Computed values

Compound  Symmetry  System  Theory  Result  lab value
orthorhombic HfPtGe$_2$  #31  (100) slab, 7.7 Å film  DFT-r2SCAN  mean density of states in a window of roughly ±0.2 eV centred on E$_F$ 0.609 states/eV per atom  -
hexagonal TiO$_2$ (titanium dioxide)  #180  -  HSE03  calculated E$_{gap}$ 4.6 eV  TiO2 (phase not stated): band gap = 3.03 eV (300 K)